First-principles data

[r²SCAN+rVV10] MgNb2O6(100) covered by hexagonal NbN(10-11) (remark: this method failed a lab check: work of separation): work of separation = 2.86 J m-2
[r²SCAN+rVV10] WC(10-10) covered by LaYO3(100) (remark: this method missed its lab check): static εzz of the film (z along the normal) = 28.4